Calculated properties

NaPF₆ (Fm-3m), +4.5% biaxial (001) strain at constant perpendicular cell length | r2SCAN (remark: doubtful) | strain energy E_s: 8.455 meV atom⁻¹
ZrSiC₂ (P3m1), -3% isotropic strain within the (0001) plane | MACE-MPA-0 (machine-learned potential) | strain energy E_s: 14.88 meV atom⁻¹ | half-trace of the in-plane stress tensor (compression negative): -5.857 GPa